First-principles data

Q: What does DFT-r2SCAN give for Sr2AuSi3 (Fmmm)?
A: The density of states at the Fermi energy is 0.11 per eV per atom.

Q: What does DFT-r2SCAN give for Sr2Ca2Ga3 (C2/m)?
A: The density of states at the Fermi energy is 0.59 per eV per atom.